First-principles data

With r2SCAN shifted to the HSE06 gap, we obtain for rhombohedral Li4Ho3YS8 in R-3m a refractive index at 589 nm (E ⊥ c) of 2.48 and a n_c(589 nm) of 2.36.
Calculations on orthorhombic InSbSe3 in Pnma with r2SCAN+rVV10 shifted to the HSE06 gap yield an index of refraction along a at a wavelength of 589 nm of 3.86, a RI at 589 nm (along b) of 4.38 and a n_c(589 nm) of 4.16.